DFT results

gaseous OsS3, name: osmium trisulfide by ωB97X-D3(BJ) => r(Os-S) (center to ligand) 2.051 Å, angle between two Os–S bonds 120 degrees